formula & space group & case & functional & remark & ¹³⁹La A-tensor principal component (smallest in magnitude) [MHz] & middle eigenvalue of the ¹³⁹La hyperfine interaction tensor (ordered by absolute value) [MHz] & lanthanum-139 principal hyperfine constant A$_{zz}$ (largest in magnitude) [MHz] \\
\hline
hexagonal La$_{2}$O$_{3}$ & P-3m1 & F substitutional on O, charge 0, spin 1/2, on the O site with 6 La at a mean 2.73 Å, about C3v symmetry, nucleus: La with 7 O at 2.37 to 2.86 Å, with the most spin, mean of 3 alike & DFT-HSE06 & hardly checked against measurements for such a metal; this charge is never the stable one; the defect's images may have set the spin's place; the orbital term is left out, and may be large; the isotropic part lacks core polarization & 5.78 & -9.20 & -11.4 \\